{"formula": "La₃OZn", "sg": "No. 221", "xc": "MACE-MPA-0 (machine-learned potential)", "remark": "without LO-TO splitting", "highest zone-center phonon frequency [cm-1]": 256}
{"formula": "Hg₂PoTe", "sg": "No. 123", "xc": "GGA-PBEsol", "remark": "without LO-TO splitting", "highest zone-center phonon frequency [cm-1]": 115}
{"formula": "Co₈NbW", "sg": "No. 83", "xc": "MACE-MPA-0 (machine-learned potential)", "remark": "without LO-TO splitting", "highest zone-center phonon frequency [cm-1]": 231}
{"formula": "Ag₃MnNi₁₂", "sg": "No. 123", "xc": "GGA-PBEsol", "remark": "without LO-TO splitting", "highest zone-center phonon frequency [cm-1]": 288}
{"formula": "Cs3Au2I", "sg": "P4/mmm", "xc": "DFT-LDA", "remark": "without LO-TO splitting", "highest zone-center phonon frequency [cm-1]": 95}
{"formula": "C₂H₈Cl₂N₄Te₂Zn", "sg": "No. 2", "xc": "rVV10", "remark": "without LO-TO splitting", "highest zone-center phonon frequency [cm-1]": 3538}
{"formula": "C₁₈H₁₀Br₂N₂", "sg": "No. 14", "xc": "rVV10", "remark": "without LO-TO splitting", "highest zone-center phonon frequency [cm-1]": 3462}
{"formula": "Cd₂Se₃Sn₂Te", "sg": "No. 12", "xc": "GGA-PBEsol", "remark": "without LO-TO splitting", "highest zone-center phonon frequency [cm-1]": 145}